Computed values

compound; space group; theory; result
Gd1 H1 O1 S1; P21/m; r2SCAN meta-GGA; "electron effective mass for density of states calculations 3.6 m₀; effective density of states in the conduction band at 300 K 1.7e+20 cm⁻³; energy of the next same-spin conduction band above the lowest conduction band 0.02 eV; mh 1.1 m₀; valence band DOS mass 2.3 m₀; effective density of states in the valence band at 300 K 8.9e+19 cm⁻³"
In4 Lu5 Pd2; Pbam; r2SCAN meta-GGA; "In 5s PDOS per atom integrated over occupied states 1.1; centre of gravity of the occupied In 5s states with respect to the Fermi energy -5.97 eV; In 5p PDOS per atom integrated over occupied states 2.3; centre of gravity of the occupied In 5p states with respect to the Fermi energy -2.50 eV"
C12H9N3O2S; P-1; r²SCAN+rVV10 shifted to the HSE06 gap; "index of refraction at 589 nm along a principal axis tilted 21° from a 1.71; index of refraction at 589 nm for light polarized 38° from the c-axis 1.93; index of refraction at 589 nm for light polarized 53° from the c-axis 2.14"
BaRu(BO3)2; R-3; HSE06 hybrid DFT; computed band gap 1.92 eV